Calculated properties

revTPSS gives Cr substituting for V in Ta2VSi2 (P4/mbm) (1 in 6) (remark: doubtful: it includes the strain energy of another functional's geometry) an energy of substitution of 0.70 eV.

HSE06 hybrid DFT gives the (11-20) surface of Ba2PtAl (R3m) (8.9 Å film) a calculated Eg of 0.00 eV.

r2SCAN meta-GGA predicts that the neutral point defect Vac_{In} in Zr5In3 (P6_3/mcm, #193) (32-atom supercell) has an average DOS within approximately ±0.4 eV of the Fermi level of 0.962 states/eV per atom.

HSE06 hybrid DFT predicts that the neutral point defect Vac_{Mg} in MgZr3C2 (P6_3/mmc, #194) (36-atom supercell) has an average DOS within approximately ±0.4 eV of the Fermi level of 0.396 states/eV per atom.

r2SCAN meta-GGA predicts that Nb2W6Mo3 (C2/m) has an average DOS within approximately ±0.4 eV of the Fermi level of 0.457 states/eV per atom.

HSE06 hybrid DFT predicts that the (101) surface of BeCu2I4 (I-42m) (15.8 Å film) has a VBM depth below vacuum of 6.23 eV.

HSE06 hybrid DFT predicts that Nb2FePtSn2 (I-42d, #122) has a lattice constant a of 6.084 Å, a c-axis lattice parameter of 12.05 Å, a density ρ of 10.04 g cm⁻³, an average nearest-neighbor distance of 2.588 Å and a mean bond length at the Pt site for 8-fold coordination of 2.679 Å.

DFT-LDA predicts that a (1 0 0)-oriented In3Al2AsSb4 surface (C2, #5) (t_film = 5.0 Å) (remark: doubtful: it includes the strain energy of another functional's geometry) has a surface energy of 0.85 J/m².

DFT (PBEsol) predicts that Cs2ScAgF6 (Fm-3m, #225) has a calculated lowest direct band-gap energy E_dir of 3.791 eV.

r2SCAN+rVV10 gives a (1 0 0)-oriented TiNbCN surface (C2/m, #12) (t_film = 8.7 Å) a work function Φ of 3.24 eV.

r2SCAN meta-GGA gives the neutral point defect Vac_{W} in WPt6Ni (P4/mmm, #123) (32-atom supercell) an average DOS within approximately ±0.4 eV of the Fermi level of 0.867 states/eV per atom, a spin polarization near the Fermi level of -22.33 %, a total magnetization of the cell of 7.03 μB and a highest spin magnetic moment among all atomic sites of 1.182 μB.

PET-OMAD-S (machine-learned potential) predicts that Ta substituting for Nb in D022 NbPd3 (I4/mmm) (1 in 9) has an energy of substitution of -0.24 eV.

rVV10 predicts that Se substituting for Te in W3MoS7Te (P3m1) (1 in 4) has an energy of substitution of -1.19 eV.

DFT (PBEsol) predicts that Mg4Pt2PdAu (R-3m, #166) has a calculated Eg of 0.00 eV.

DFT (PBEsol) predicts that a (1 0 0)-oriented TbNi2P2 surface (I4/mmm, #139) (t_film = 3.8 Å) has a magnetic moment per atom of 1.18 μB/atom.

OFR2 gives a (11-20)-oriented BaPdAgZn surface (R3m, #160) (t_film = 11.2 Å) (remark: doubtful: it includes the strain energy of another functional's geometry) a surface energy of 0.78 J/m².